DFT results

Formula; System; Theory; Remark; Result
hydroxylated monoclinic HfO2(-111) surface (2.3 terminal OH/nm², 2.3 bridging OH/nm²); "Hf atom (in C6H18HfN3; bonded to 3 N, and to 2 O of the surface) of the adsorbed product of the step O-H* + HfCp(NMe2)3 → O-Hf(NMe2)3* + CpH, coverage 0.76 per nm²"; PBEsol ΔSCF on r2SCAN+rVV10 geometries; "its lab check passed, but had no case like this; the product may have lower forms; less sure for a transition metal in a compound"; Hf 4f7/2 core-level shift with respect to the substrate line -0.67 eV
silanol-terminated SiO2 (α-cristobalite, (101) face) with 4.9 single ≡Si–OH sites per nm²; "Hf atom (in Cl3H2HfO3Si; bonded to 3 O, and to 2 O of the surface) of the adsorbed product of the step Hf-O-H* + SiCl4 → Hf-O-SiCl3* + HCl (earlier: HfCl4 binds at O-H and loses Cl as HCl, then H2O replaces the grafted group's Cl with OH, releasing HCl (three times)), coverage 0.61 per nm²"; HSE06 ΔSCF on r2SCAN+rVV10 geometries; "not checked against measurements; the product may have lower forms; less sure for a transition metal in a compound"; Hf 4f7/2 core-level shift with respect to Hf bound to 4 Cl atoms in gaseous HfCl4 -1.27 eV